{"formula": "Al₆As₇B", "sg": "No. 160", "xc": "PET-MAD-S 1.6 (machine-learned potential)", "V/N [Å^3/atom]": 21.6}
{"formula": "CoFe₃Nb₂", "sg": "No. 194", "case": "12 GPa", "xc": "GGA-PBEsol", "V/N [Å^3/atom]": 11.8}
{"formula": "FeNi₅", "sg": "No. 65", "xc": "PET-OMat-S (machine-learned potential)", "V/N [Å^3/atom]": 10.9}
{"formula": "As₃Cd₂Hg₂K", "sg": "No. 166", "xc": "MACE-MPA-0 (machine-learned potential)", "V/N [Å^3/atom]": 27.8}